formula  case  theory  bond length H-O (at the defect) [Å]  distance H···O (to the nearest acceptor that the defect's H faces) [Å]
zircon-type ZrSiO4  H interstitial, C1 geometry, q = +1  RPBE at r2SCAN's lattice  1.007  1.811